Calculated properties

HSE06 gives YCo2Ge2 (Cmme, No. 67) an electronic density of states near the Fermi level (within about 0.4 eV) of 0.458 states/eV per atom.
PBEsol predicts that lithium on the copper site in Ti5Cu (Cmmm, No. 65) (substitution level 1/6) has an electronic density of states near the Fermi level (within about 0.4 eV) of 1.461 states/eV per atom.
HSE06 gives Ru2B3 (P63/mmc, No. 194) an electronic density of states near the Fermi level (within about 0.4 eV) of 0.149 states/eV per atom.
TASK gives Sc3ZnAl3Si2 (P-62m, No. 189) an electronic density of states near the Fermi level (within about 0.4 eV) of 0.404 states/eV per atom.
r²SCAN gives a neutral nickel vacancy defect (site 2 of 4) in TiNi9Zn2 (P4/mmm, No. 123) (48 atoms per supercell) an electronic density of states near the Fermi level (within about 0.4 eV) of 0.750 states/eV per atom, an electron spin polarization in an energy window around EF of -53.26 %, a total magnetization of the cell of 11.1 μB and a highest spin moment of any atom of 0.622 μB.
r²SCAN predicts that a neutral tantalum-on-vanadium antisite defect in TaNb4VC3 (P3m1, No. 156) (36 atoms per supercell) has an electronic density of states near the Fermi level (within about 0.4 eV) of 0.395 states/eV per atom.
r²SCAN+SOC gives Ti5Co2 (P-1, No. 2) an electronic density of states near the Fermi level (within about 0.4 eV) of 0.871 states/eV per atom.
optB88-vdW gives HfTiSi (Pnma, No. 62) an electronic density of states near the Fermi level (within about 0.4 eV) of 0.944 states/eV per atom.
AM05 predicts that FeRuAg2O8 (I-4, No. 82) has an electronic density of states near the Fermi level (within about 0.4 eV) of 0.357 states/eV per atom, an electron spin polarization in an energy window around EF of 25.75 % and a highest spin moment of any atom of 0.811 μB.
BEEF-vdW predicts that a neutral Rh vacancy in MoRh2Co (I4/mmm) (32-atom cell) has an electronic density of states near the Fermi level (within about 0.4 eV) of 1.032 states/eV per atom, an electron spin polarization in an energy window around EF of -24.51 %, a total magnetization of the cell of 12.97 μB and a highest spin moment of any atom of 1.455 μB.
HSE06 predicts that Ti4Ta4C7N (C2/m) (close pair) has an electronic density of states near the Fermi level (within about 0.4 eV) of 0.235 states/eV per atom.
WC predicts that a neutral lanthanum vacancy defect (site 1 of 2) in La6Rh2CoAu (R3, No. 146) (30 atoms per supercell) has an electronic density of states near the Fermi level (within about 0.4 eV) of 0.821 states/eV per atom.